DFT results

| compound | symmetry | system | method | result |
|---|---|---|---|---|
| Ti$_{3}$GeSi$_{5}$ | C2 | - | r2SCAN meta-GGA | formation energy from the elements -0.47 eV per atom |
| NaInTe$_{2}$ | R$\bar{3}$m | (10$\bar{1}$7) slab | r2SCAN+rVV10 | surface energy per unit area 0.35 J/m2 |
| HfSiAs | P4/nmm | compare: mixture | BEEF-vdW against the same mixture relaxed again | BEEF-vdW decomposition energy ΔE$_{d}$ (compound minus competing-phase mixture) -24 meV per atom |
| Ca$_{4}$Ni$_{11}$FeO$_{16}$ | P1 | - | r2SCAN+U | formation energy from the elements -1.72 eV per atom |
| NbO2 | P21/c | - | HSE06 hybrid DFT | calculated E$_{g}$ (direct) 1.57 eV |
| Ti$_{3}$AgAu$_{2}$Al$_{3}$ | Cmcm | (010) slab | r2SCAN meta-GGA | surface energy per unit area 1.40 J/m2 |
| Mn2As | F-43m | - | r2SCAN meta-GGA | calculated band gap 0.00 eV |
| LaSiC$_{6}$ | P2/m | - | r2SCAN+D4 | shear modulus μ 74 GPa; Young's modulus of elasticity 187 GPa |
| Y4GaS3 | I4/mmm | - | r2SCAN+rVV10 | formation energy from the elements -1.96 eV per atom |
| Sc9Al | Amm2 | - | r2SCAN meta-GGA | shear modulus μ 33 GPa; Young's modulus of elasticity 83 GPa |
| Sr$_{3}$SiO$_{5}$ | P4/ncc | - | HSE06 hybrid DFT | calculated E$_{g}$ (direct) 5.68 eV |
| ScW2Mo | P4/nmm | substrate: TiN(001) | r2SCAN meta-GGA | misfit strain for the best simple lattice match to TiN(001) 6.0 %; misfit strain for the best symmetry-preserving match to TiN(001) 6.0 %; ε$_{misfit}$ for the best simple lattice match to TiN(001) without symmetry breaking 6.0 %; minimal coincident interface area (MCIA) with TiN(001) at 2% tolerance 81 Å² |